First-principles data

- Y2SbTe [R-3m]: DFT-PBEsol mean density of states in a window of roughly ±0.4 eV centred on E_F 0.393 states/eV per atom
- Ti2PdCu2Zn2 [R-3m]: DFT-HSE06 mean density of states in a window of roughly ±0.4 eV centred on E_F 0.352 states/eV per atom, electron spin polarization in an energy window around E_F -3.77 %, largest atomic spin magnetic moment 0.529 Bohr magnetons
- ZrTaSi [P-62m]: HISS mean density of states in a window of roughly ±0.4 eV centred on E_F 0.636 states/eV per atom
- Rh9Co2Zn [P4/mmm]: r2SCAN+rVV10 mean density of states in a window of roughly ±0.4 eV centred on E_F 1.028 states/eV per atom, electron spin polarization in an energy window around E_F -24.25 %, largest atomic spin magnetic moment 2.253 Bohr magnetons
- Pd5Se4 [P21/c], P substituting for Se (site 1 of 2), 1-in-16 replacement: GAM mean density of states in a window of roughly ±0.4 eV centred on E_F 0.482 states/eV per atom
- Y2AuZn3Ga4 [C222], Al substituting for Ga (site 1 of 3), 1-in-12 replacement: r2SCAN+SOC mean density of states in a window of roughly ±0.4 eV centred on E_F 0.302 states/eV per atom
- Ti8Al [I4/mmm], Hf substituting for Ti (next to 2 Al and 10 Ti), 1-in-24 replacement: SOGGA mean density of states in a window of roughly ±0.4 eV centred on E_F 1.355 states/eV per atom
- HfW3Mo4N8 [Pm], C substituting for N (site 5 of 8), 6.25% C doping: DFT-HSE06 (remark: doubtful: the cells may differ in a second way, such as a distortion that only some of them made, so their differences needn't come from the stated change) mean density of states in a window of roughly ±0.4 eV centred on E_F 0.256 states/eV per atom
- Nb2Cr3Co [R-3m]: HISS mean density of states in a window of roughly ±0.4 eV centred on E_F 0.607 states/eV per atom
- SrLaAuIn [F-43m]: DFT-HSE06 mean density of states in a window of roughly ±0.4 eV centred on E_F 0.554 states/eV per atom
- Ni2CuTe4S2 [Cm]: r2SCAN+rVV10 mean density of states in a window of roughly ±0.4 eV centred on E_F 0.537 states/eV per atom
- Mg14InSn [P4/mmm], neutral Mg self-interstitial, 32-atom supercell: DFT-r2SCAN mean density of states in a window of roughly ±0.4 eV centred on E_F 0.377 states/eV per atom